Calculated properties

We ran rev-vdW-DF2 on Zr(N(CH3)2)3Cp adsorbed on Si-terminated ZrSi2(021) (axes c < a < b) and found that its minimum bond length from adsorbed-species nitrogen to surface silicon is 1.98 Å, its longest zirconium-carbon bond length in the adsorbate is 2.75 Å, its longest zirconium-nitrogen bond length in the adsorbate is 2.39 Å, its longest carbon-nitrogen bond length in the adsorbate is 1.49 Å and its d_C–C of the adsorbed species is 1.42 Å.